compound & symmetry & case & method & remark & result \\
\hline
GaB2N2P & P3m1, trigonal & under 12 GPa & MACE-MPA-0 (machine-learned potential) & - & cell volume per atom 9.1 Å3/atom \\
Pd2GeSi & Pmn21 & +1.5% biaxial strain in the (001) plane & GGA-PBE & - & N(E) within ~0.2 eV of EF 0.243 states/eV per atom; E_strain 3.825 meV per atom; average in-plane stress (tensile positive) 2.469 GPa \\
ordered Ge0.2Si0.8C & R3m, rhombohedral & - & r²SCAN+rVV10 & doubtful: it includes the strain energy of another functional's geometry & E_f 0.38 eV per atom \\
YInGa2N4 & Cm, monoclinic & - & HSEsol & - & calculated E_gap 1.52 eV \\